BN (F-43m) was studied in r²SCAN, where its hole conductivity effective mass (directional harmonic mean) equals 0.503 m_0.

rhombohedral NiZnTi₂O₆ (R3, #146) was studied in GGA-PBEsol (remark: doubtful), where its effective mass of electrons equals 2.85 m_0.

In the lab, ZnO (F-43m) shows a band gap of 3.27 eV (zinc blende). Within GW (G₀W₀@LDA), ZnO (F-43m) is found to have a calculated minimum direct band gap of 1.985 eV.

Within SCAN, rhombohedral Bi₂FeAlO₆ (R3, #146) (+1% uniaxial strain along [0001]) is found to have a total magnetic moment per atom of 0.50 Bohr magnetons per atom.

tetragonal CsPbClI₂ (P4/mmm, #123) was studied in MACE-MPA-0 (machine-learned potential), where its c44 equals 3.82 GPa.

Within SevenNet-l3i5 (machine-learned potential), trigonal ZrMoN₂ (P3̄m1, #164) (P-3m1 order with 25% unlike pairs) is found to have a volume of 11.4 Å³ per atom.

trigonal Hf₅S₆Se₄ (P3m1, #156) was studied in PBE+D3(BJ), where its unit-cell parameter a equals 3.650 Å, its unit-cell edge length c equals 29.39 Å, its volumetric mass density equals 6.861 g cm⁻³, its nearest-neighbor distance averaged over all atoms equals 2.584 Å, its d_min(S–first shell) equals 2.537 Å and its largest S–ligand distance in the first coordination shell equals 2.551 Å.

Within GGA-PBE, orthorhombic W₂SO₉ (Cmmm, #65) (at 1.5 GPa) is found to have a unit-cell parameter a of 7.265 Å, a cell length b of 11.68 Å, a unit-cell edge length c of 3.760 Å, a volumetric mass density of 5.661 g cm⁻³, a nearest-neighbor distance averaged over all atoms of 1.775 Å and a d_min(O–first shell) of 1.614 Å.

In3Al2BN6 (P31m) (-0.5% uniaxial strain along [0001]) was studied in PBE0@PBE, where its calculated energy gap equals 2.53 eV.

monoclinic PdNi₃GeSi₃ (Pm, #6) (at 8 GPa) was studied in PET-OMat-S (machine-learned potential), where its volume equals 12.6 Å³ per atom.

Within MACE-MPA-0+D3(BJ) (machine-learned potential), orthorhombic SnSiO₄ (Imm2, #44) is found to have a volume of 20.5 Å³ per atom.

Ba3TiO5 (I4/mcm) (at 8 GPa) was studied in GGA-PBEsol (remark: doubtful), where its hole conductivity effective mass (directional harmonic mean) equals 1.175 m_0.

orthorhombic TaNb₄CN₄ (Amm2, #38) (at 4 GPa) was studied in r²SCAN, where its average DOS within approximately ±0.2 eV of the Fermi level equals 0.305 states/eV per atom.

rhombohedral In₅As₂Sb₃ (R3m, #160) was studied in GGA-PBE, where its volumetric mass density equals 5.366 g cm⁻³, its nearest-neighbor distance averaged over all atoms equals 2.765 Å, its unit-cell parameter a equals 4.572 Å, its unit-cell edge length c equals 55.85 Å and its avg. NN distance at the In site (4 neighbors) equals 2.799 Å.

Sc2AlPAs2 (P-6m2) was studied in GGA-PBEsol, where its volumetric mass density equals 3.138 g cm⁻³, its nearest-neighbor distance averaged over all atoms equals 2.516 Å, its unit-cell parameter a equals 4.396 Å, its unit-cell edge length c equals 9.415 Å and its avg. NN distance at the Al site (3 neighbors) equals 2.538 Å.

Within GGA-PBEsol, monoclinic GaAl₃PAs₃ (Pm, #6) is found to have an avg. NN distance at the Ga site (4 neighbors) of 2.444 Å.